Calculations on a surface W atom (bonded to 10 W, and to C and In of the adsorbate; level with the adsorbate-free surface's top heavy atom) beside the adsorbed product of the step InMe3 → InMe2* + Me* on bare (110)-oriented tungsten surface (adsorbed at a surface density of 0.88 × 10¹⁴ per cm²) with r2SCAN+rVV10 (remark: the product may have lower forms) yield a shortest W–W bond of 2.71 Å, a longest W-W bond distance of 3.16 Å, a d(W–C_ads) of 2.30 Å and a d(W–In_ads) of 3.33 Å.